Within BEEF-vdW, AgTaS3 [Cmcm, #63] is found to have a formation energy of -0.66 eV/atom. Sc2TaGa2 [I41/amd] was studied in DFT-PBE, where its net magnetic moment equals 0.00 μB/atom. Mn2NiBe3 [P63/mmc, #194] was studied in DFT (r2SCAN), where its formation energy equals -0.33 eV/atom. Within diffusion Monte Carlo on cohesion (with LDA's fixed nodes), Cs2LiScBr6 [Fm-3m, #225] is found to have a cohesive energy by diffusion Monte Carlo of 3.57 eV per atom. Within HSEsol, Li2Mg3Te4 [P-43m, #215] is found to have a volume of 29.8 Å³/atom. Within DFT (r2SCAN), ScZrAl4 [P63mc, #186] is found to have a bulk modulus of 108 GPa. Within DFT-PBEsol, Yb2PdGe6 [Amm2, #38] is found to have an energy to lift an f electron into the empty bands, in the Hubbard-I limit of 6.4 eV. Within r2SCAN+rVV10, NaH2P3O6F6 [C2/c, #15] is found to have a calculated least direct gap of 6.69 eV. Within DFT (r2SCAN), NaBe(SO4)(OH) [P21/c, #14] is found to have an electronic permittivity by r2SCAN of 2.23. Within DFT-PBE, Ba4Au3Tl [Im-3m, #229] is found to have a formation energy of -0.61 eV/atom. Sr2Co2O5 [Pmmm, #47] was studied in r2SCAN linear response, where its magnon bandwidth by linear response equals 189 meV, its Curie-Weiss temperature by linear response equals -1104 K and its magnon speed by linear response equals 75.2 km/s. Within r2SCAN+rVV10, LiCrVTe3 [R3c, #161] is found to have a net magnetic moment of 1.00 μB/atom. pseudobrookite ferric titanate (compare: mixture) was studied in PBEsol against the same mixture, where its energy in PBEsol above the mixture of its competing phases equals 66 meV per atom. Within DFT (r2SCAN), Li4ZrO4 [Cmcm] is found to have a formation energy of -2.59 eV/atom. Measurements on Li4ZrO4 (phase not stated) find a formation enthalpy of -567 kcal/mol (single crystal, 298 K). BaPaUO6 [P212121, #19] was studied in r2SCAN+U, where its formation energy equals -3.69 eV/atom. Within DFT (r2SCAN), Ba3SiO2 [Pm, #6] is found to have a net magnetic moment of 0.00 μB/atom. Within DFT (r2SCAN), Cs2Na2PbTe4 [P42/mcm, #132] is found to have a formation energy of -0.89 eV/atom. Within DFT (r2SCAN), VNiPt2 [I4/mmm, #139] is found to have a volume of 13.4 Å³/atom. Within r2SCAN+rVV10, Rb2Pb(OH)6 [R-3, #148] is found to have a net magnetic moment of 0.00 μB/atom. Within r2SCAN linear response, CuFeS2 [I-42d] is found to have a magnon bandwidth by linear response of 150 meV, a Curie-Weiss temperature by linear response of -1133 K and a magnon speed by linear response of 59.9 km/s. bismuth tellurobromide [P3m1, #156] was studied in r2SCAN+D4, where its density equals 6.48 g/cm³ and its energy above competing phases equals -38 meV/atom. Measurements on it find a density of 6.65 g/cm³. Within hybrid DFT (HSE06), LiLuTe2 [P-3m1, #164] is found to have a calculated least direct gap of 2.70 eV. Within DFT-PBE, Zr2Bi [Pmmn] is found to have a bulk modulus of 96 GPa. LiAlSnSe4 [I-4, #82] was studied in r2SCAN+rVV10, where its net magnetic moment equals 0.00 μB/atom. Ni3Te2S2 [R-3c, #167] was studied in DFT (r2SCAN), where its volume equals 18.1 Å³/atom. Within DFT (r2SCAN), EuMnBi2 [I4/mmm, #139] is found to have a volume of 29.1 Å³/atom. Within r2SCAN+rVV10, LaOsBe12 [Fm-3c] is found to have a volume of 11.1 Å³/atom. Within r2SCAN+rVV10, BaFeCu5As2 [Pmm2, #25] is found to have a formation energy of -0.32 eV/atom. Within DFT (r2SCAN), WB3P5 [P3m1, #156] is found to have a calculated least direct gap of 0.83 eV. Within r2SCAN+rVV10, RaSrI3 [Cmc21, #36] is found to have a calculated band gap of 0.53 eV. Within r2SCAN+rVV10, Cs2NaTlF6 [Fm-3m] is found to have a calculated band gap of 4.42 eV. Within DFT (r2SCAN), tetragonal spinel lithium manganese oxide is found to have a net magnetic moment of 0.00 μB/atom.